DFT results

CuYSTe (P2_1/c, no. 14) by DFT (r2SCAN) → hole mass (harmonic mean over directions) 0.457 m_e
CaB4O7 (Cmcm, no. 63), +3.6% equibiaxial strain in (001) by DFT-PBEsol → hole mass (harmonic mean over directions) 2.648 m_e, energy relative to the unstrained cell 24.83 meV/atom, mean in-plane stress, positive in tension 12.43 GPa
C5FeO5 (C2/c, no. 15), -2.4% equibiaxial strain in (100) by r2SCAN+D3(BJ) (remark: doubtful) → hole mass (harmonic mean over directions) 6.207 m_e
ordered Mg0.5Hg0.5SnO3 (R3, no. 146) by DFT-PBEsol → hole mass (harmonic mean over directions) 2.137 m_e